Simulation summary

wurtzite ZnO (space group P63mc), N on O's site next to a vacancy of Zn, charge +1, spin 1, about C1 symmetry, nucleus: Zn with 3 O at 1.92 to 1.95 Å and 1 N at 2.14 Å, 2.14 Å from the atom with the most spin by r²SCAN on HSE06 geometries => quadrupole coupling eQVzz/h of ⁶⁷Zn 29.9 MHz, net spin on the atom (in its Voronoi cell) 0.058 electrons